Simulation summary

the gas-phase protonolysis TS for SiCl$_{3}$I + HI → SiCl$_{2}$I$_{2}$ + HCl (S = 0 pathway) was studied in ωB97X-D3(BJ), where its d(H–Cl) of the forming bond equals 1.42 Å and its Mayer bond order of the forming H-Cl bond equals 0.63. the transition state of the gas-phase protolysis RuCl4 + HN(CH3)2 → Ru(N(CH3)2)Cl3 + HCl (singlet path) was studied in ωB97X-D3(BJ), where its d(H–Cl) of the forming bond equals 1.35 Å and its Mayer bond order of the forming H-Cl bond equals 0.81. Within ωB97X-D3(BJ), the transition state of the gas-phase protolysis Ti(NH2)CpCl2 + NH3 → Ti(NH2)2CpCl + HCl (step 2 of 2 along the singlet reaction coordinate) is found to have a hydrogen–chlorine distance for the bond that the reaction forms of 1.30 Å and a MBO of the H–Cl bond that forms in the reaction of 0.92. Within ωB97X-D3(BJ), the pre-reactive complex of the gas-phase protonolysis reaction WO$_{2}$Cl$_{2}$ + CH$_{3}$CH(CH$_{3}$)OH -> WO$_{2}$(CH$_{3}$CH(CH$_{3}$)O)Cl + HCl (spin singlet) is found to have a hydrogen–chlorine distance for the bond that the reaction forms of 2.41 Å and a MBO of the H–Cl bond that forms in the reaction of 0.04. Within ωB97X-D3(BJ), the pre-reaction complex of the gas-phase protolysis RuCl4 + (CH3)2NNH2 → Ru(CH3N(CH3)NH)Cl3 + HCl (multiplicity = 1) is found to have a hydrogen–chlorine distance for the bond that the reaction forms of 2.54 Å and a MBO of the H–Cl bond that forms in the reaction of 0.04. Within ωB97X-D3(BJ), the pre-reactive complex for the protonolysis reaction HfCl$_{4}$ + PH$_{3}$ → Hf(PH$_{2}$)Cl$_{3}$ + HCl in the gas phase (spin singlet) is found to have a hydrogen–chlorine distance for the bond that the reaction forms of 3.63 Å and a MBO of the H–Cl bond that forms in the reaction of 0.00. the pre-reactive complex for the protonolysis reaction Nb(CH$_{3}$O)Cl$_{4}$ + CH$_{3}$OH → Nb(CH$_{3}$O)$_{2}$Cl$_{3}$ + HCl in the gas phase (spin singlet) was studied in ωB97X-D3(BJ), where its hydrogen–chlorine distance for the bond that the reaction forms equals 2.45 Å and its MBO of the H–Cl bond that forms in the reaction equals 0.03. Within ωB97X-D3(BJ), the pre-reactive complex for the protonolysis reaction In(OH)$_{2}$Cl + H$_{2}$O → In(OH)$_{3}$ + HCl in the gas phase (spin singlet) is found to have a hydrogen–chlorine distance for the bond that the reaction forms of 4.42 Å and a MBO of the H–Cl bond that forms in the reaction of 0.00. the transition state of the gas-phase protolysis WO2Cl2 + (CH3)3CNH2 → WO2((CH3)3CNH)Cl + HCl (singlet path) was studied in ωB97X-D3(BJ), where its d(H–Cl) of the forming bond equals 1.42 Å and its Mayer bond order of the forming H-Cl bond equals 0.71. Within ωB97X-D3(BJ), the gas-phase protonolysis TS for WO$_{2}$ClF + HF → WO$_{2}$F$_{2}$ + HCl (S = 0 pathway) is found to have a d(H–Cl) of the forming bond of 1.48 Å and a Mayer bond order of the forming H-Cl bond of 0.60. Within ωB97X-D3(BJ), the transition state of the gas-phase protolysis SnCl4 + (CH3)3CNH2 → Sn((CH3)3CNH)Cl3 + HCl (singlet path) is found to have a d(H–Cl) of the forming bond of 1.47 Å and a Mayer bond order of the forming H-Cl bond of 0.68.